DFT results

[PBEsol (partly with r2SCAN force constants) + T-matrix and Boltzmann transport] bixbyite indium oxide (space group Ia-3), substitutional Sc on the In site (Sc_In), C2-symmetric In site, neutral, 1e20 defects/cm³ (remark: the same calculation in r2SCAN missed its lab check): mean phonon-defect scattering rate (0.5 THz) = 0.0066 ns⁻¹, mean phonon-defect scattering rate (1 THz) = 0.10 ns⁻¹, mean phonon-defect scattering rate (1.5 THz) = 0.50 ns⁻¹, mean phonon-defect scattering rate (2 THz) = 1.6 ns⁻¹, mean phonon-defect scattering rate (3 THz) = 9.1 ns⁻¹, mean phonon-defect scattering rate (4 THz) = 27 ns⁻¹
[r2SCAN + T-matrix and Boltzmann transport] corundum-type gallium oxide, substitutional In on the Ga site (In_Ga), neutral, 1e20 defects/cm³ (remark: this method missed its lab check): mean phonon-defect scattering rate (1.5 THz) = 0.27 ns⁻¹, mean phonon-defect scattering rate (2 THz) = 1.1 ns⁻¹, mean phonon-defect scattering rate (3 THz) = 13 ns⁻¹, mean phonon-defect scattering rate (4 THz) = 48 ns⁻¹, mean phonon-defect scattering rate (6 THz) = 26 ns⁻¹, mean phonon-defect scattering rate (8 THz) = 43 ns⁻¹
[HSE06 (partly with r2SCAN force constants) + T-matrix and Boltzmann transport] 3C-silicon carbide (space group F-43m), substitutional Pt on the C site (Pt_C), neutral, 1e20 defects/cm³ (remark: the same calculation in r2SCAN missed its lab check; from a small supercell, whose images affect the defect strongly): mean phonon-defect scattering rate (2 THz) = 7.5 ns⁻¹, mean phonon-defect scattering rate (3 THz) = 690 ns⁻¹, mean phonon-defect scattering rate (4 THz) = 170 ns⁻¹, mean phonon-defect scattering rate (6 THz) = 68 ns⁻¹, mean phonon-defect scattering rate (8 THz) = 120 ns⁻¹, mean phonon-defect scattering rate (12 THz) = 130 ns⁻¹
[PBEsol (partly with r2SCAN force constants) + T-matrix and Boltzmann transport] C (carbon) (space group Fd-3m), H interstitial defect (H_i), charge -1, no free-carrier scattering, 1e20 defects/cm³ (remark: the same calculation in r2SCAN missed its lab check on dopants that give free carriers; from a small supercell, whose images affect the defect strongly): mean phonon-defect scattering rate (4 THz) = 0.16 ns⁻¹, mean phonon-defect scattering rate (6 THz) = 0.86 ns⁻¹, mean phonon-defect scattering rate (8 THz) = 3.2 ns⁻¹, mean phonon-defect scattering rate (12 THz) = 25 ns⁻¹, mean phonon-defect scattering rate (16 THz) = 90 ns⁻¹, mean phonon-defect scattering rate (24 THz) = 51 ns⁻¹
[PBEsol (partly with r2SCAN force constants) + T-matrix and Boltzmann transport] c-boron phosphide, substitutional Sb on the B site (Sb_B), charge +1, 1 unpaired electron, no free-carrier scattering, 1e20 defects/cm³ (remark: the same calculation in r2SCAN missed its lab check on dopants that give free carriers; leaves out scattering by the defect's spin or reorientation; from a small supercell, whose images affect the defect strongly): mean phonon-defect scattering rate (1.5 THz) = 1.2 ns⁻¹, mean phonon-defect scattering rate (2 THz) = 9.1 ns⁻¹, mean phonon-defect scattering rate (3 THz) = 460 ns⁻¹, mean phonon-defect scattering rate (4 THz) = 40 ns⁻¹, mean phonon-defect scattering rate (6 THz) = 70 ns⁻¹, mean phonon-defect scattering rate (8 THz) = 110 ns⁻¹
[r2SCAN + T-matrix and Boltzmann transport] zinc-blende gallium arsenide, substitutional Gd on the Ga site (Gd_Ga), neutral, 1e20 defects/cm³ (remark: this method missed its lab check): mean phonon-defect scattering rate (0.5 THz) = 0.22 ns⁻¹, mean phonon-defect scattering rate (1 THz) = 13 ns⁻¹, mean phonon-defect scattering rate (1.5 THz) = 90 ns⁻¹, mean phonon-defect scattering rate (2 THz) = 100 ns⁻¹, mean phonon-defect scattering rate (3 THz) = 55 ns⁻¹, mean phonon-defect scattering rate (4 THz) = 6.7 ns⁻¹
[HSE06 (partly with r2SCAN force constants) + T-matrix and Boltzmann transport] bromellite (beryllium oxide), F interstitial defect (F_i), charge -1, no free-carrier scattering, 1e20 defects/cm³ (remark: the same calculation in r2SCAN missed its lab check on dopants that give free carriers; the defect's scattering is probably a little low): mean phonon-defect scattering rate (3 THz) = 2.4 ns⁻¹, mean phonon-defect scattering rate (4 THz) = 8.9 ns⁻¹, mean phonon-defect scattering rate (6 THz) = 95 ns⁻¹, mean phonon-defect scattering rate (8 THz) = 260 ns⁻¹, mean phonon-defect scattering rate (12 THz) = 170 ns⁻¹, mean phonon-defect scattering rate (16 THz) = 190 ns⁻¹
[HSE06 (partly with r2SCAN force constants) + T-matrix and Boltzmann transport] sapphire (alumina), substitutional N on the O site (N_O), neutral, 1 unpaired electron, 1e20 defects/cm³ (remark: the same calculation in r2SCAN missed its lab check; leaves out scattering by the defect's spin or reorientation): mean phonon-defect scattering rate (2 THz) = 0.036 ns⁻¹, mean phonon-defect scattering rate (3 THz) = 0.21 ns⁻¹, mean phonon-defect scattering rate (4 THz) = 0.78 ns⁻¹, mean phonon-defect scattering rate (6 THz) = 6.5 ns⁻¹, mean phonon-defect scattering rate (8 THz) = 23 ns⁻¹, mean phonon-defect scattering rate (12 THz) = 48 ns⁻¹